r²SCAN run on SrCaNi2H6 (space group P4/mmm, #123) finished: net magnetic moment μ = 0.00 μB/atom